Simulation summary

| compound | symmetry | system | functional | remark | result |
|---|---|---|---|---|---|
| Sn2C | I-4m2, tetragonal | - | PET-MAD-S 1.6 (machine-learned potential) | - | mean atomic volume 22 Å3/atom |
| hexagonal Gd2O3 | - | -2.4% biaxial strain in the (10-10) plane | PBEsol | - | frequency of the lowest Γ-point optical mode (negative values denote imaginary frequencies) 107.3 cm-1 |
| D022 Ni3V | - | +1.5% biaxial strain in the (001) plane, other dimensions held | r2SCAN | - | average nearest-neighbour interatomic distance 2.505 angstrom; shortest center-to-vertex distance in the Ni coordination polyhedron 2.505 angstrom; longest Ni bond length in the first coordination shell 2.513 angstrom |
| GaGe2Bi | I-42d, tetragonal | - | PBEsol | - | mean atomic volume 27 Å3/atom |
| Co3AlCa4O10 | Cm, monoclinic | - | r2SCAN | - | net spin moment 0.5 μB/atom |
| MnCaF6 | R-3, rhombohedral | - | HSE06 | doubtful: two programs disagree under PBEsol | frequency of the lowest Γ-point optical mode (negative values denote imaginary frequencies) 56.51 cm-1 |
| Ti2TaSiC4 | P3m1, trigonal | - | r2SCAN | - | frequency of the lowest Γ-point optical mode (negative values denote imaginary frequencies) 81.22 cm-1 |
| B2CTe | I-42d, tetragonal | - | sX-LDA | - | calculated band gap 0.6 eV |
| ZrLiRbF6 | P312, trigonal | - | LDA | - | formation energy -3.6 eV/atom |
| SrNiCu2 | R3m | - | HSE06 | - | formation energy 0.0 eV/atom |
| Bi5SbWO12 | P1, triclinic | +4.5% biaxial strain in the (010) plane | HSE06 | - | calculated band gap 3.4 eV |
| V3CN2 | Ima2, orthorhombic | - | PBEsol | without LO-TO splitting | highest phonon wavenumber at q = 0 (without LO–TO splitting) 762 cm-1 |